Formula; Symmetry; System; Theory; Remark; Result
wurtzite ZnO alloyed with Ca at 8.33% of the cation sites; -; (0001) film at -2% biaxial strain, one quasi-random Zn44Ca4O48 cell; r2SCAN; not checked against measurements; piezoelectric coupling coefficient k_t^2 6.2 %
bismuth palladium oxide (BiPd2O4); P-1; r2SCAN structure, axes a < b < c; LAK; it has a gap, or nearly one, in some functional, so may be no metal; ⟨v_F⟩ 1.49 ×10⁵ m/s
gas-phase DEA pathway from SiH2(NCO) to the fragment anion NCO⁻ and its neutral counterpart SiH2; -; -; PBE0-D3(BJ)//ωB97X-D3(BJ); not checked against measurements; thermodynamic threshold energy at 0 K 0.77 eV
BH_ads on ruthenium (10-11); -; -; rev-vdW-DF2; this method missed its lab check; formation energy referenced to gas-phase BH3 and H2 -2.44 eV
ZrO2, polar orthorhombic phase (Pca21); -; stress-free, uniform polarization reversal with oxygen crossing the cation planes, through Pbcm; r²SCAN+rVV10; -; "volume per cation at the transition state 33.02 Å^3; calculated E_gap (at the transition state) 4.50 eV"
O2/α-quartz SiO2(0001) (bare, Si–O–Si-terminated); -; coverage 0.70 per nm², intact; HSE06-D3//r²SCAN+rVV10; not checked against measurements; adsorption energy (negative if bound) -0.10 eV
gaseous PMe2(NCO); -; -; PBE0-D3(BJ); -; "P-L bond length (L bound through C) 1.830 Å; P-L bond length (L bound through N) 1.717 Å; IAO atomic charge at the P centre 0.76 e; QTAIM atomic charge q(P) at the central atom 1.78 e"
surface-bound AlCl on aluminum-terminated θ-CuAl2(001); -; -; optB88-vdW//rev-vdW-DF2; the same calculation in rev-vdW-DF2 missed its lab check; "adsorption energy E_ads (negative = bound) -1.64 eV; formation energy referenced to solid Al and gas-phase HCl and H2 -1.44 eV"
the transition state of the gas-phase protolysis Pt(CH3)2(cod) + HCOOH → Pt(HCOO)(CH3)(cod) + CH4; -; "singlet path; cod: 1,5-cyclooctadiene"; ωB97X-D3(BJ); -; "H···C separation in the nascent bond 1.30 Å; MBO(H···C) for the bond being formed 0.57"
gas-phase ligand exchange Pt(MeCp)(CH3)3 + Al(CH3)3 → Pt(CH3)4 + Al(MeCp)(CH3)2; -; -; ωB97X-D3(BJ); -; "length of the newly formed Pt–C bond in the first product 2.10 Å; Mayer bond index for the Pt-C bond formed in the first product 0.80; first product's Hirshfeld charge on platinum 0.54 e; Al-C bond length in the second product (bond formed by the reaction) 2.25 Å; Al–C Mayer bond order in the second product (new bond) 1.84; Hirshfeld partial charge q(Al) in the second product 0.49 e"
initially unpassivated GaN(10-10) with fluorine adsorbed to an areal density of 12.2 atoms/nm²; -; removal of one surface atom as GaF3(g), 0.99 nm² cell; r²SCAN+rVV10; "not checked against measurements; a rebuilt layer, which a real surface needn't reach; an upper bound"; lowest-energy removal cost among the sites examined, any ligands taken off the surface 3.86 eV
the gas-phase reaction Ti(vinyl)(OMe)3 → TiH(OMe)3 + C2H2; -; -; ωB97M-V//PBE0-D3(BJ); not checked against measurements; "reaction enthalpy ΔH_r at T = 298 K 172.6 kJ mol⁻¹; Δ_rG (298 K, 1 bar) 133 kJ mol⁻¹; Δ_rG (500 K, 1 bar) 103 kJ mol⁻¹; Δ_rG (700 K, 1 bar) 74 kJ mol⁻¹"
Si(CH3)3(N(CH3)2) adsorbed on the W(110) surface; -; -; rev-vdW-DF2; this method missed its lab check; "adsorption energy E_ads (negative = bound) -1.13 eV; formation energy with CH4(g), NH3(g), SiH4(g) and H2(g) as reference species 1.08 eV"
hexagonal La2O3(0001) surface with a hydroxyl density of 10.0 OH/nm²; -; "reaction SiMe3(NMe2) → SiMe3* + NMe2* (with further changes of bonds; SiMe3(NMe2) = (dimethylamino)trimethylsilane), 1.20 nm² cell"; HSE06-D3(BJ)//r²SCAN+rVV10; "not checked against measurements; other bonds change too; the slab has a lower form; the surface has many forms, and lower ones may exist"; adsorbed-product state energy with respect to the isolated reactants -1.90 eV
elementary step CH3CH2CH2CH2* → CH3CH2CH2CH* + H* on Si-terminated MoSi2(10-11) (hexagonal phase); -; -; rev-vdW-DF2; this method missed its lab check; reaction barrier measured from the adsorbed reactant 0.79 eV
zinc-blende InAs; F-43m; Ge on As's site, charge -1, no free-carrier scattering; HSE06 (partly with r²SCAN force constants) + T-matrix and Boltzmann transport; "the same calculation in r2SCAN missed its lab check on dopants that give free carriers; the defect's scattering is probably a little low; the change in the bonds probably reaches beyond the atoms calculated"; "300 K lattice thermal conductivity at a defect density of 1E17 cm-3 27.3 W/m·K; 300 K lattice thermal conductivity at a defect density of 1E18 cm-3 27.2 W/m·K; κ_lat(300 K) at a defect concentration of 1×10¹⁹ cm⁻³ 26.9 W/m·K; κ_L at room temperature with 1 × 10²⁰ defects/cm³ 24.5 W/m·K; lattice thermal conductivity at room temperature for a defect concentration of 1 × 10²¹ cm⁻³ 17.1 W/m·K"
dissociation of gaseous Zn(O2CH)2 into Zn(O2CH) and O2CH; -; -; CCSD(T)//ωB97X-D3(BJ); not checked against measurements; dissociation energy at 0 K 4.82 eV
aqueous-phase complex formation equilibrium [Co(H2O)6]³⁺ + CH2N5⁻ ⇄ [Co(CH2N5)(H2O)5]²⁺ + H2O; -; ligand, in any protonation state: 5-aminotetrazolate; ωB97M-V/SMD//B3LYP-D4 with 12 explicit outer waters; "this method missed its lab check; the method's mean absolute error on like measurements is 1.8 log units; a ligand is largely a radical, so the oxidation state is only formal"; "log10 of the complex formation constant at 25 °C 10.9; standard free energy of reaction (ΔG°_r, 25 °C) -62.5 kJ mol⁻¹"
amorphous Si3N4 with F and NH surface densities of 4.3 and 4.3 nm⁻², respectively; -; etch step (*N)3SiF + HF(g) + H2O(g) → (*N)2SiF2 + *NH + H2O(g) (HF breaking the Si-N back bond, with H2O as the proton's relay), at the Si that starts bonded to F at 1.58, N at 1.73, N at 1.77 and N at 1.80 Å, whose 1.77 Å bond breaks, 1.16 nm² cell; rev-vdW-DF2//r²SCAN+rVV10; "r2SCAN+rVV10 missed its lab check on barriers; its edge-sharing tetrahedra may be unusually reactive; one patch of a glass that a learned potential made; one site of one small amorphous model; the surface is metastable, as it has a lower form"; "activation energy from the adsorbed state 1.15 eV; TS energy relative to isolated reactants -0.01 eV; backward barrier from the surface-bound products 1.04 eV"
an O vacancy near the interface of SiO2 on Si(110); -; 0.6 Å into the amorphous SiO2 from interface 2, at a site bonded to 2 Si; HSE06; "one site in one model; one charge is only metastable; not converged with the cell's size; this method missed its lab check"; "thermodynamic transition level ε(+2/0) relative to the valence band maximum of amorphous SiO2 2.31 eV; trap depth below the conduction band of amorphous SiO2, +2/0 transition 5.16 eV"
SiHCl3 adsorbed on (100)-oriented, Co/Si-terminated CoSi after prior adsorption of 7.7 O atoms per nm²; -; 1.17 nm² cell; rev-vdW-DF2; "this method missed its lab check on clean surfaces; the surface itself rearranges; the layer rearranges into a lower form than its reference; an adsorbed state may be short-lived; it may split as it lands; a pose with a barely broken bond is lower; the layer has a lower arrangement that the search missed; it binds differently on the clean surface"; adsorption energy relative to that on the clean surface (positive = destabilized) 0.35 eV
isolated Ir adatom at an Ta-alloyed A-type step edge on Ir(111) (Ta in alternate edge sites); -; -; transition-state theory on PBEsol with r²SCAN+rVV10's prefactor; "the same calculation in r2SCAN+rVV10 missed its lab check on barriers; the added element's arrangement is assumed"; "per-path rate constant for adatom hopping on the terrace at 25 °C 5300 s⁻¹; per-path rate constant for adatom hopping on the terrace at 100 °C 290000 s⁻¹; per-path rate constant for adatom hopping on the terrace at 250 °C 2.8e+07 s⁻¹; per-path rate constant for adatom hopping on the terrace at 400 °C 3.5e+08 s⁻¹"
hafnium silicate; I41/amd; oxygen–silicon divacancy (VO–VSi), charge -1, spin 1/2, about C1 symmetry, nucleus: Hf with 8 O at 1.92 to 2.37 Å, 4.48 Å from the atom with the most spin; DD-PBE0 on HSE06 geometries; this charge is never the stable one; Voronoi atomic spin population ρ 0.002 electrons
the gas-phase dissociation GeMe(vinyl) → GeMe + C2H3; -; -; ωB97M-V//ωB97X-D3(BJ); not checked against measurements; dissociation energy at 0 K 3.18 eV